- Al1 Hf2 Sn3 in Amm2, no. 38: r2SCAN meta-GGA Hf 5d PDOS at EF (states/eV/Hf atom) 0.52, Al 3p PDOS at EF (states/eV/Al atom) 0.14, Sn 5s PDOS at EF (states/eV/Sn atom) 0.015, Sn 5p PDOS at EF (states/eV/Sn atom) 0.11
- MnPt5 in P4/mmm: r2SCAN meta-GGA magnetic moment 0.00 μ_B/atom
- Cl5 F1 Nb1 Rb2 in I4mm, no. 107: r2SCAN+rVV10 electric field gradient Vzz at Rb 1.37 ×10²¹ V/m², quadrupole asymmetry parameter for rubidium 0.63, size of the Rb NMR quadrupolar coupling CQ 4.42 MHz, position of the highest-frequency peak in the rubidium NQR spectrum 2.35 MHz, electric field gradient Vzz at Nb 3.79 ×10²¹ V/m², quadrupole asymmetry parameter for niobium 0.00
- RbCmO2 in R-3m, no. 166: HSE06 hybrid DFT computed minimum direct band gap 3.79 eV, computed band gap with SOC 3.32 eV
- PbLaInCl6 in P-31c: r2SCAN+rVV10 splitting of the top two valence bands 0.00 eV
- In10 S14 Sn1 in Pm, no. 6: r2SCAN meta-GGA splitting of the top two valence bands 0.07 eV
- C13H16N4O5 in Cc, no. 9: r2SCAN+rVV10 splitting of the top two valence bands 0.00 eV
- La2 N1 Ni1 P1 in P21/m, no. 11: r2SCAN meta-GGA average Bader charge of La 1.63 e, average Bader charge of Ni -0.14 e, average Bader charge of P -1.45 e, average Bader charge of N -1.67 e
- C14 Laves phase CaCd2: r2SCAN meta-GGA L* value 88, CIELAB red-green coordinate a* -5, b* value 4, metric chroma C*ab 7
- Fe3 Ni1 Pt2 in C2/m, no. 12: HSE06 hybrid DFT computed bandgap 0.00 eV
- Cr4 Mo1 V5 in P4/mmm, no. 123: r2SCAN meta-GGA mean V Bader volume 11.4 Å3, mean Mo Bader volume 17.5 Å3, mean Cr Bader volume 14.1 Å3
- K2NiF4-type calcium orthogermanate: r2SCAN meta-GGA band-gap shift per unit pressure 68.3 meV/GPa, computed ∂Eg/∂(ln V) -10.5 eV, computed aV (lowest direct gap) -10.5 eV, bulk modulus B 155 GPa